* tetragonal CrB (I41/amd), (101) surface, ending in Cr over B and Cr: r2SCAN tensile surface stress averaged over directions 0.5 N/m
* hexagonal Ni5P2 (P63cm), (10-11) surface plane, top layer Ni (out of NiP), then P: r2SCAN work function 4.85 eV
* 2H-MoS2, O_S-Ta_Mo associate: HSE06 binding energy (positive if they attract) (Fermi level at the valence band's top) 0.29 eV, binding energy (positive if they attract) (Fermi level at mid-gap) 0.29 eV, binding energy (positive if they attract) (Fermi level at the conduction band's bottom) 0.29 eV, binding energy (positive if they attract) (between neutral defects) 0.29 eV
* 4H-SiC, Cl_C-F_i associate: HSE06 binding energy (positive if they attract) (Fermi level at the valence band's top) 0.24 eV, binding energy (positive if they attract) (Fermi level at mid-gap) 2.12 eV, binding energy (positive if they attract) (Fermi level at the conduction band's bottom) 0.57 eV, binding energy (positive if they attract) (between neutral defects) 3.89 eV